Calculated properties

r2SCAN run on β-gallium oxide, V(Ga)-Sc(Ga) associate, in the lowest form on its migration path (remark: depends on the cell's size; a rival form or path lies close; not checked against measurements) finished: relaxation volume (charge state -3, electron reservoir at the VBM) = 8.8 Å3, relaxation volume (charge state -3, electron reservoir at the CBM) = -12.9 Å3
HSE06 on r2SCAN geometries run on silicon carbide (SiC) [P63mc], Cu substituting for Si at the 90° Si-core basal Shockley partial, 4H polytype, Burgers vector 1/3⟨1-100⟩, line along ⟨11-20⟩, glide plane (0001), core structure: glide set, with the double-period reconstruction, one defect per 12.3 Å of line (remark: the same calculation in r2SCAN missed its lab check in Si; the clean core has a lower form, which was corrected for) finished: dislocation binding energy for a Fermi level 0.6 eV above the valence band maximum, positive if attractive = 3.59 eV, dislocation binding energy for a Fermi level 2.91 eV above the valence band maximum, positive if attractive = 1.58 eV
r2SCAN run on a-InGaZnO4 at a low density of 5.53 g/cm³, Ga atom (bonded to 4 O at 1.80 to 1.93 Å), defect-free, quenched sample 6 (remark: such values missed their lab check; a learned potential made the glass) finished: ⁷¹Ga QCC (C_Q) = 23.2 MHz, electric field gradient asymmetry parameter = 0.48
r2SCAN+rVV10 run on AlN(10-10), with one NH2 on each top Al and one H on each top N, Cl atom (in Cl3Hf; bonded to Hf; accepting an H bond from N; one of 3 alike) of the adsorbed product of the step N-H* + HfCl4 → N-HfCl3* + HCl, coverage 1.08 per nm² (remark: the product may have lower forms) finished: Cl–Hf bond length = 2.44 Å, accepted H-bond length (H···acceptor, N donor) = 2.56 Å, height z (z = 0 at the top heavy atom of the adsorbate-free surface) = 1.6 Å
PBE0-D3(BJ)//ωB97X-D3(BJ) run on gas-phase dissociative electron attachment e⁻ + SbH2(OMe) → SbH2 + OCH3⁻ (remark: not checked against measurements) finished: thermochemical threshold at 0 K = 1.17 eV
r2SCAN molecular dynamics run on initially bare Si(100), with buckled dimers (p(2×2)), then modified (added HF: 5.1 per nm²), recoil ejection of F from the surface, kick along the outward normal to the F atom, which has 1 F-Si bond to the surface and is outermost, 1.18 nm² cell at 0 K, one trajectory after a recoil of 7.753 eV finished: magnetic moment from the spin density inside the F's atomic spheres at a simulation time of 6.31 fs = 0.00 μB, magnetic moment from the spin density inside the F's atomic spheres at a simulation time of 13.71 fs = 0.00 μB, magnetic moment from the spin density inside the F's atomic spheres at a simulation time of 22.51 fs = 0.00 μB, magnetic moment from the spin density inside the F's atomic spheres at a simulation time of 33.01 fs = 0.40 μB, magnetic moment from the spin density inside the F's atomic spheres at a simulation time of 46.51 fs = 0.49 μB, magnetic moment from the spin density inside the F's atomic spheres at a simulation time of 61.51 fs = 0.53 μB
r2SCAN on r2SCAN+rVV10 geometries run on (-111)-oriented monoclinic HfO2 after surface hydroxylation (2.3 × 10¹⁴ terminal and 2.3 × 10¹⁴ bridging OH groups/cm²), Hf atom (in C10H10ClHf; bonded to 10 C and Cl, and to O of the surface) of the adsorbed product of the step O-H* + HfCp2Cl2 → O-Hf(C5H5)2Cl* + HCl, coverage 0.76 per nm² (remark: the product may have lower forms) finished: ground-state Bader charge of Hf = 2.26 e, Hf Bader charge (core-hole state, incl. hole charge) = 2.20 e, change in adsorbate Bader electron population from the ground state to the core-hole state (overestimates electron transfer) = 0.27
r2SCAN on HSE06 geometries run on α-quartz silica [P3221], Cu(Si), charge -2, spin 1/2, about C2 symmetry, nucleus: Si with 4 O at 1.55 to 1.65 Å, 3.12 Å from the atom with the most spin, mean of 2 alike (remark: the isotropic part lacks core polarization) finished: isotropic part of the ²⁹Si hyperfine tensor = 2.89 MHz, b(²⁹Si) (A∥ = a + 2b) = 0.64 MHz